Relaxed structures from a DFT study of the gas-phase protolysis ScBr3 + HN(CH3)2 → Sc(N(CH3)2)Br2 + HBr

They can include metastable forms and fragments. Learned potentials proposed many of the starting structures.

The reactants' complex (3 Br, 2 C, 7 H, 1 N and 1 Sc atoms, singlet), relaxed in ωB97X-D3(BJ):
14
pbc="F F F"
Sc 0.057 -0.083 1.915
Br -2.089 -1.071 2.544
Br 2.032 -1.44 2.403
Br 0.272 2.356 1.954
C -1.241 0.245 -0.866
H -2.142 -0.157 -0.383
H -1.189 1.326 -0.674
H -1.292 0.073 -1.953
N -0.042 -0.397 -0.283
H -0.126 -1.405 -0.404
C 1.205 0.049 -0.945
H 1.336 1.124 -0.761
H 1.16 -0.13 -2.032
H 2.059 -0.49 -0.515
